DFT results

* 4H-SiC (space group P63mc), Mg on Si's site next to interstitial H, 4H polytype, charge +1, spin 1, on the quasi-cubic site of Si, about Cs symmetry: PBEsol on HSE06 geometries combined contribution of all carbon atoms to the net spin magnetisation 1.78 electrons, combined contribution of all hydrogen atoms to the net spin magnetisation 0.00 electrons, combined contribution of all magnesium atoms to the net spin magnetisation 0.07 electrons, combined contribution of all silicon atoms to the net spin magnetisation 0.15 electrons